Simulation summary

(1̄11) facet of monoclinic HfO₂ bearing 2.3 terminal and 6.9 bridging chlorine atoms per square nanometer, reaction Ru(dmbd)(CO)3 → Ru(dmbd)(CO)2* + CO (Ru(dmbd)(CO)3 = tricarbonyl(2,3-dimethylbutadiene)ruthenium), 1.31 nm² cell by rev-vdW-DF2//r2SCAN+rVV10 (remark: not checked against measurements; includes the strain of a crowded layer) → E(adsorbed products) − E(separated reactants) 0.90 eV, overall reaction energy, separated reactants to separated products 1.07 eV, desorption energy E_des of the gas-phase product 0.17 eV
α-cristobalite SiO₂(101) slab terminated with NH₂ at 4.9 groups/nm², reaction N-H* + Hf(MeCp)2Me(OMe) → N-Hf(MeCp)2Me* + MeOH (Hf(MeCp)2Me(OMe) = methoxo(methyl)bis(methylcyclopentadienyl)hafnium), 1.63 nm² cell by HSE06-D3(BJ)//r2SCAN+rVV10 (remark: not checked against measurements; the gaseous product is hardly bound there; the slab has a lower form; the surface is metastable, as it has a lower form) → E(adsorbed products) − E(separated reactants) 0.19 eV